* tellurobismuthite (bismuth telluride), tantalum substituting for bismuth, 1 in every 14 substituted: rVV10 (remark: doubtful: the moment doesn't fit the electron count, so bands are partly filled on this k-mesh) total magnetic moment per cell 1.54 μ_B, highest spin moment of any atom 0.818 μ_B
* La5NO2Se4 [C2/m]: PBEsol theoretical band-gap energy 1.34 eV
* (10-10) hexagonal SnZr2 surface [P6_3/mmc, #194], 8.7 Å thick film: PBEsol density of states within about 0.2 eV of the Fermi energy 0.982 states/eV per atom
* cubic InAgAuCa [F-43m, #216]: SG4 theoretical band-gap energy 0.00 eV
* tetragonal ZnPt6Sc [P4/mmm, #123], gallium substituting for zinc, 1 in every 4 substituted: PBEsol density of states within about 0.4 eV of the Fermi energy 0.629 states/eV per atom
* orthorhombic vanadium(III) oxychloride [Pmmn, #59]: LDA+U net spin moment 0.67 μB per atom
* monoclinic SnGeSeTe [Pm, #6]: rev-vdW-DF2 (remark: doubtful: the gap is so narrow that the bands may be inverted) hole eff. mass (directional harmonic avg.) 0.222 m0
* (001) tetragonal yttrium niobate surface, 13.6 Å thick film: PBEsol electron affinity (EA) 3.58 eV
* (110) tetragonal Co2ZrY surface [P4/mmm, #123], 9.0 Å thick film: HSE06 (remark: doubtful: it includes the strain energy of another functional's geometry) surface energy γ 3.24 J/m2
* (001) tetragonal PtCo2 surface [I4_1/amd, #141], 21.9 Å thick film: N12 electron work function 4.75 eV
* Li2TiO3 [C2/c], neutral Li vacancy (site 2 of 2), 36-atom cell: LDA (remark: doubtful) total magnetic moment per cell 0.000 μ_B, highest spin moment of any atom 0.000 μ_B
* Ni3Cu [R-3m], (11-20) surface, 4.9 Å film: r2SCAN (remark: doubtful: it includes the strain energy of another functional's geometry) surface energy γ 2.35 J/m2